Calculated properties

1. monoclinic Tl3La2BiS6 (C2/m): r2SCAN+rVV10 heat of formation -1.32 eV atom⁻¹
2. monoclinic SrCu3Sb2 (C2/m): r²SCAN heat of formation -0.38 eV atom⁻¹
3. ZrPt6Sn (P4/mmm): r²SCAN heat of formation -0.76 eV atom⁻¹
4. monoclinic Ba2HoPaSb4 (P2/m): r2SCAN+rVV10 heat of formation -1.14 eV atom⁻¹